First-principles data

When the (10-10) surface of BaMnP2S8 [P-3] (10.0 Å film) is calculated with PBEsol, the ionization potential is 5.64 eV.
When YZr<sub>4</sub>Ru<sub>5</sub> [P4/mmm, No. 123] is calculated with PBEsol, the incompressibility is 178 GPa.
We ran HSE06 on the Ir<sub>2</sub>PdSn<sub>4</sub> (10-11) surface [R-3m, No. 166] (film 10.8 angstroms in thickness) and found that its calculated E<sub>g</sub> is 0.00 eV.
When Ba2LaRuO6 [P-1] is calculated with PBEsol+DMFT (remark: not the ground state), the long-time d-shell moment in the paramagnet (maximum over sites) is 2.399 Bohr magnetons and the highest instantaneous on-site magnetic moment of the d electrons is 2.712 Bohr magnetons.
When a neutral Nb vacancy in Hf4NbC2N3 [I4mm] (50-atom cell, from the pure elements) is calculated with PBEsol (remark: doubtful), the formation enthalpy is 4.69 eV.
When the neutral O self-interstitial in manganese dioxide [Pnnm, No. 58] (simulation box of 24 atoms) is calculated with HISS, the total magnetization of the cell is 0.000 Bohr magnetons and the largest atomic spin magnetic moment is 2.702 Bohr magnetons.
When the Hf<sub>6</sub>GaSb<sub>2</sub> (10-10) surface [P-62m, No. 189] (film 13.0 angstroms in thickness) is calculated with PBEsol, the near-Fermi-level density of states (DOS, window half-width ≈ 0.2 eV) is 0.913 states/eV per atom.
When a neutral vacancy on the Ge sublattice in Mn<sub>4</sub>GaGe<sub>3</sub> [R3, No. 146] (simulation box of 32 atoms) is calculated with PBEsol, the avg. 1NN radial relaxation around the defect (+ outward, − inward) is -0.036 angstrom and the greatest distance moved by any host atom is 0.105 angstrom.
We ran DD-r²SCANH on Zn incorporated on the Mg sublattice in MgIn<sub>2</sub>SnAs<sub>4</sub> [I-42m, No. 121] (1 out of 4) and found that its calculated maximum bandgap in the neighbourhood of the Fermi energy is 0.845 eV and its calculated energy of the lowest unoccupied state relative to the highest occupied state is 0.845 eV.
We ran PBEsol+SOC on neutral Al on the Fe site in FeAl<sub>5</sub> [I4/mcm, No. 140] (simulation box of 24 atoms) and found that its near-Fermi-level density of states (DOS, window half-width ≈ 0.4 eV) is 0.423 states/eV per atom.
We ran HSE06 on ScIn<sub>2</sub>Ga<sub>4</sub>AlAs<sub>8</sub> [Pm, No. 6] and found that its volumetric mass density is 4.904 g/cm^3, its avg. NN distance r<sub>NN</sub> is 2.489 angstrom, its a is 6.804 angstrom, its lattice parameter b is 4.112 angstrom, its unit-cell parameter c is 14.28 angstrom and its interaxial angle β in the conventional cell is 90.14 °.
When a 2D sheet of palladium tetrafluoride [Cmce, No. 64] (2 monolayers) is calculated with rev-vdW-DF2, the near-Fermi-level density of states (DOS, window half-width ≈ 0.2 eV) is 0.562 states/eV per atom.
We ran r²SCAN+rVV10+SOC on Ta incorporated on the Mo sublattice (site 3 of 3) in Nb<sub>6</sub>Mo<sub>5</sub>Ge [C2/m, No. 12] (1 out of 10) and found that its near-Fermi-level density of states (DOS, window half-width ≈ 0.4 eV) is 0.620 states/eV per atom.
We ran HSE06 on MoOBr<sub>3</sub>Cl [P1, No. 1] and found that its calculated E<sub>g</sub> is 1.28 eV.
When the B<sub>5</sub>P<sub>2</sub>AsSb<sub>2</sub> (100) surface [C2, No. 5] (film 15.3 angstroms in thickness) is calculated with HISS, the calculated E<sub>g</sub> (direct) is 1.022 eV.
When the Sr<sub>2</sub>AgGa (110) surface [P4/mmm, No. 123] (film 8.1 angstroms in thickness) is calculated with v2-sregTM, the electron work function is 3.01 eV.